First-principles data

hydroxylated monoclinic ZrO₂ (-111) facet with 4.5 μ-OH groups per nm², F atom (in C5HF6O2; bonded to C; one of 6 alike) of reacted hexafluoroacetylacetone (enol) (split into C5HF6O2 (on Zr) and H (on O)), adsorbed at an areal density of 0.75/nm² / r²SCAN ΔSCF on r²SCAN+rVV10 geometries (remark: not checked against measurements; other products may be lower) / core-level F 1s binding-energy shift (relative to F bonded to C in gaseous Hhfac, a mean over 6 such atoms) -1.20 eV / initial-state part of the F 1s shift (relative to F bonded to C in gaseous Hhfac, a mean over 6 such atoms) -0.11 eV / final-state (screening) part of the F 1s shift (relative to F bonded to C in gaseous Hhfac, a mean over 6 such atoms) -1.09 eV